{"formula": "aqueous reaction in which the HO₂⁻ anion oxidizes the germanium–silicon bond of the SiGe model cluster GeH₂(SiH₃)-SiH₃", "case": "1 M etchant solution, multistep oxidation mechanism, no additional H₂O modeled explicitly", "xc": "DLPNO-CCSD(T)/CBS//B3LYP-D4 plus ωB97M-V/SMD solvation", "remark": "this method missed its lab check; with so few waters the separated reactants lie too high, so the etchant seems too reactive; ωB97M-V's barriers for Ge and SiGe are far above those from measured etch rates", "activation free energy at 25 °C (largest rise from the reactants or any earlier minimum, on or off the pathway) [kJ/mol]": 29.8, "log10(k_Eyring/s⁻¹) per bond at 25 °C with 1 mol/L etchant": 7.6}